Formula, System, Theory, Shortest nonbonded distance from adsorbate H to surface In [Å], Largest change in Si-H bond length on adsorption [Å]
"SiH₄/InP(100)-(2×2), P dimers with one H apiece", "coverage 0.72 × 10¹⁴ cm⁻², molecular state", r²SCAN+rVV10, 3.17, 0.007